Simulation summary

Crystal, Symmetry, Case, Functional, Remark, "Near-Fermi-level density of states (DOS, window half-width ≈ 0.4 eV) [states/eV per atom]"
L10 VIr, P4/mmm, "Cd substituting for Ir, 1 in 16", DFT-HSE06, -, 0.549
Ca2PtAu, P4/mmm, "gold-site copper, 1-in-8 replacement", DFT-r2SCAN, -, 0.420
Ta15Ru, Pm-3m, -, HSE03, -, 1.037
Ni2AuIn, P4/mmm, -, DFT-r2SCAN, "doubtful: the average over energy may be far from the value at the Fermi level itself, and can even change the other way", 0.554